formula & space group & functional & result \\
\hline
Ti2Mo2CN & No. 119 & r²SCAN & density of states within about 0.2 eV of the Fermi level 0.799 states/eV per atom \\
KCaZrTaO6 & No. 216 & HSE & computed band gap 4.27 eV \\